Simulation summary

Within RPBE-D3//r²SCAN+rVV10, thiophene adsorbed on β-Si3N4(0001) with 6.0 F and 6.0 NH per nm² (intact molecule, surface coverage 0.67 nm^-2) (remark: not checked against measurements) is found to have an E_slab+ads − E_slab − E_ads,free of -0.44 eV.

An O atom (neighbours Ga at 1.88 Å (which has 4 O), Ga at 1.89 Å (3 O), Ga at 1.92 Å (4 O); 3.01 Å from the defect) at an O vacancy (charge 0; the missing O was bonded to 1 In and 2 Ga; nearest metals Ga at 1.7 Å, In at 1.9 Å, Ga at 2.4 Å, In at 3.3 Å and Ga at 3.4 Å) in amorphous InGaZnO4 quenched at 3 K/ps was studied in r²SCAN ΔSCF (remark: not checked against measurements; a learned potential made the glass), where its O 1s core-level binding energy shift relative to the O average in the defect-free film equals 0.07 eV.

Within rev-vdW-DF2 on r²SCAN+rVV10 geometries, one H2 molecule in organosilicate glass (SiCOH) with one methyl group to each Si (modelled as Si22C22O33H66) (at one cell's lowest site, centred 2.37 Å from the nearest atom of the undisturbed glass, closest contact H to H 2.50 Å) (remark: not checked against measurements; the glass is a bond-switching model) is found to have a solution energy E_sol (gas-phase reference, negative = bound) of -0.10 eV.

One He atom in amorphous phosphosilicate with a 1:8 phosphorus-to-silicon atom ratio (represented by Si32P4O74) (at rest in the lowest-energy site of one cell, centered 3.04 Å from the nearest atom of the pristine glass, shortest contact He–O 3.05 Å) was studied in r²SCAN+rVV10 (remark: the glass is a bond-switching model), where its atoms-in-molecules (AIM) charge on helium equals -0.01 e, its maximum host-atom displacement equals 0.01 Å and its strain energy E_strain of the host glass equals 0.00 eV.

One Ne atom in bond-switch-generated a-SiO2 of normal density (bottleneck geometry for a single cell: centre to nearest atom of the empty glass 2.52 Å, shortest guest–glass separation Ne···O 2.59 Å) was studied in PBE0-D3(BJ) on r²SCAN+rVV10 geometries (remark: the same calculation in r2SCAN+rVV10 missed its lab check on average over such films; the glass is a bond-switching model), where its activation energy for permeation, from the gas phase to the top of the easiest path through the glass equals 0.07 eV and its Ea for diffusion (highest transition state on the easiest route through the glass vs. the most stable site) equals 0.17 eV.

A vacancy–oxygen defect pair (V_N–O_N) in AlN (charge 0, atom: N with 4 Al at 1.88 to 1.93 Å, 3.0 Å from the defect) was studied in PBEsol ΔSCF on r²SCAN geometries (remark: such values missed their lab check), where its N 1s core-level shift relative to the perfect crystal equals -0.01 eV.

gaseous Y(MeCp) (name: (methylcyclopentadienyl)yttrium) was studied in ωB97M-V//ωB97X-D3(BJ) (remark: not checked against measurements; a ground state's spin is unsure), where its ionisation energy (vertical) equals 5.53 eV, its adiabatic ionization energy equals 5.48 eV, its vertical EA equals 0.22 eV and its adiabatic electron affinity equals 0.30 eV.

Within DFT (LDA), rutile TiO2 with 2 Al for Ti and 1 O vacancy in 8 formula units (lowest arrangement found, (110) film at 0% biaxial strain, space group Cm, the ideal rutile cell's axes a ≤ b, single domain at 0 K and fixed strain) (remark: the same calculation in r2SCAN+rVV10 missed its lab check; undoped rutile TiO2 comes out much too soft) is found to have an orientationally averaged static dielectric constant of 43.2, an out-of-plane static dielectric constant of 34.8, a static relative permittivity along the a axis of 31.3, a b-axis static dielectric constant of 31.3 and a static permittivity εc of 67.0.

Within optB88-vdW//r²SCAN+rVV10, the reaction HfCp(NMe2)3 → C11H22HfN3* + H* (by C-H scission; HfCp(NMe2)3 = (cyclopentadienyl)tris(dimethylamido)hafnium) at a full inhibitor layer of butanethiol (bound by BuSH → C4H9* + S* + ½ H2; 2.7 per nm²), less one molecule per cell, on bare W(110) surface (lateral cell area: 1.48 nm²) (remark: not checked against measurements) is found to have a ΔE, separated reactants → adsorbed products of -1.86 eV.

Within DFT-r2SCAN, antimony on the silicon site in zinc-blende Si0.5Ge0.5 (space group #216) (ordered alloy, charge state +1) (remark: such values missed their lab check; one k-point can split like atoms by about 0.3 eV; the frozen core may make Si's shifts 10 to 20% too large) is found to have an initial-state chemical shift of the Si 2p binding energy with respect to the defect-free host, averaged over 12 atoms located 4.0 Å from the center of the defect of 0.28 eV.

Within r²SCAN+rVV10//rev-vdW-DF2, solid Ru(C18H30)(cod) (C18H30 has SMILES CCc1c(CC)c(CC)c(CC)c(CC)c1CC) (molecular solid, P-1, 2 f.u. per primitive cell) (remark: the same calculation in rev-vdW-DF2 missed its lab check on differences between like compounds) is found to have an electronic sublimation energy (no vibrational corrections) of 154.6 kJ mol⁻¹ and a Δ_subH at 298 K (approximated by static Δ_subE − 2RT) of 149.7 kJ mol⁻¹.

An O atom (neighbours In at 2.07 Å (which has 4 O), In at 2.13 Å (5 O), In at 2.16 Å (5 O); 2.73 Å from the defect) at an O vacancy holding two H (charge 0; as two H on metals; the missing O was bonded to 4 In; nearest metals In at 2.0 Å, In at 2.1 Å, In at 2.9 Å, In at 3.2 Å and In at 3.6 Å) in glassy In2O3 was studied in HSE06 ΔSCF on r²SCAN geometries (remark: not checked against measurements; a learned potential made the glass; the structure isn't a minimum in HSE06), where its O 1s core-level binding energy shift relative to the O average in the defect-free film equals -0.35 eV.